First-principles data

bare TiN(100), reaction Ru(cymene)(chd) → Ru(cymene)* + chd* (Ru(cymene)(chd) = (1,3-cyclohexadiene)(p-cymene)ruthenium) at a full inhibitor layer of bis(dimethylamino)dimethylsilane (bound by SiMe2(NMe2)2 → SiC4H12N* + C2H6N*; 1.1 per nm²), 1.78 nm² cell, gas at 10 Pa by transition-state theory on rev-vdW-DF2//r²SCAN+rVV10 (remark: not checked against measurements; an unconfirmed saddle; other bonds change too; with estimated vibrations) -> E$_{a}$(from adsorbed state, 250 °C) in the Arrhenius rate law 2.33 eV, log10 k$_{fwd}$ (k$_{fwd}$ in s⁻¹, adsorbed reactant) at 250 °C -9.8, log10 of the site-normalised forward rate (s⁻¹) at 250 °C, reverse step neglected -19.0
H-terminated Si(110) (one H per top-layer Si atom) vs. amorphous SiO$_{2}$ with 4.1 OH/nm², initial uptake of tetrakis(ethylmethylamido)hafnium with no inhibitor, precursor pressure at the surface 10 Pa by transition-state theory on rev-vdW-DF2//r²SCAN+rVV10 (no better than guessing on published processes) (remark: this method missed its lab check on sticking probabilities; first steps on ideal surfaces, not a film's selectivity; one patch of a glass that a learned potential made; the slab has a lower form; this approach missed its lab check on selectivity; uptake on H-terminated Si(110) may be too high; uptake on SiO2 may be too high) -> log10 of the uptake rate on Si(110):H relative to that on SiO$_{2}$, 150 °C -7.6, log10 of the uptake rate on Si(110):H relative to that on SiO$_{2}$, 250 °C -7.4, log10 of the uptake rate on Si(110):H relative to that on SiO$_{2}$, 350 °C -7.3
Ru(0001), with a quarter layer of O in hcp hollows (2×2), reaction HfCp(NMe2)3 → Hf(NMe2)3* + C5H5* (HfCp(NMe2)3 = (cyclopentadienyl)tris(dimethylamido)hafnium), 1.01 nm² cell by r²SCAN+rVV10 (remark: this method missed its lab check on barriers; crowded by its periodic images; from a constrained structure, not a true saddle; the adsorbed molecule has a nearly broken bond) -> surface reaction barrier starting from the adsorbed state 0.80 eV
a-HfO$_{2}$ (6.7 OH/nm²), reaction O-H* + HfCl4 → O-HfCl3* + HCl at a full inhibitor layer of pinacolborane (bound by HBpin + H* → BC6H12O2* + H2; 3.3 per nm²), less one molecule per cell,, 1.19 nm² of surface per supercell by rev-vdW-DF2//r²SCAN+rVV10 (remark: not checked against measurements; one patch of a glass that a learned potential made; the top may be a constrained point on the way into the layer) -> ΔE‡ relative to the separated reactants -0.25 eV, increase in TS energy caused by the inhibitor, relative to the uninhibited surface, each at its best site 1.06 eV
dried a-SiO$_{2}$ with strained, exposed Si sites and 1.4 free OH/nm², reaction O-[C3H9Si]* + HfCl4 → O-HfCl3* + [C3H9Si]Cl at a full inhibitor layer of (dimethylamino)trimethylsilane (bound by SiMe3(NMe2) → SiC3H9* + C2H6N*; 0.7 per nm²), in-plane cell area 1.45 nm², pressure of the gas 10 Pa by transition-state theory on optB88-vdW//r²SCAN+rVV10 (remark: not checked against measurements; one patch of a glass that a learned potential made; the slab has a lower form; with estimated vibrations) -> log10 k$_{fwd}$ (k$_{fwd}$ in s⁻¹, adsorbed reactant) at 250 °C -8.3
a-Al$_{2}$O$_{3}$ (7.2 OH/nm²), reaction Si3H8 → SiH(SiH3)2* + H* (with one of the surface's OH pulled off it and onto the Si in the product's settled form, so that the unit has no bond to the surface), in-plane cell area 1.11 nm², pressure of the gas 10 Pa by transition-state theory on ωB97M-V//r²SCAN+rVV10 (remark: r2SCAN+rVV10 missed its lab check on sticking probabilities; a higher saddle may lie on the way; a product has no bond to the surface, and might desorb; includes a surface proton's move; one patch of a glass that a learned potential made; the product can fall back, so it assumes a further step that takes 1 s; the slab has a lower form; with estimated vibrations) -> common logarithm of the net per-site reaction rate in s⁻¹ at 150 °C, competition from other reactions ignored -11.9, common logarithm of the net per-site reaction rate in s⁻¹ at 250 °C, competition from other reactions ignored -12.5, common logarithm of the net per-site reaction rate in s⁻¹ at 350 °C, competition from other reactions ignored -12.8, common logarithm of the net per-site reaction rate in s⁻¹ at 450 °C, competition from other reactions ignored -13.1
bare W(110), reaction WF6 → WF5* + F* at a full inhibitor layer of acetylacetone (enol) (bound by Hacac → C5H7O2* + ½ H2; 2.7 per nm²), 1.48 nm² cell by r²SCAN+rVV10 (remark: the inhibitors move aside, over an unknown barrier) -> Bader net atomic charge of the reacting F at the saddle point -0.73 e
bare Cu(110), MoO2Cl2 adsorbed, 1.08 nm² cell by transition-state theory on rev-vdW-DF2//r²SCAN+rVV10 (remark: this method missed its lab check on desorption; a structure isn't fully relaxed) -> Arrhenius parameter E$_{a}$ of molecular desorption at 250 °C 1.95 eV, log10 k$_{des}$ (k$_{des}$ in s⁻¹) for desorption of the intact molecule at 150 °C -5.6, log10 k$_{des}$ (k$_{des}$ in s⁻¹) for desorption of the intact molecule at 250 °C -1.2, log10 k$_{des}$ (k$_{des}$ in s⁻¹) for desorption of the intact molecule at 350 °C 1.8, log10 k$_{des}$ (k$_{des}$ in s⁻¹) for desorption of the intact molecule at 450 °C 4.0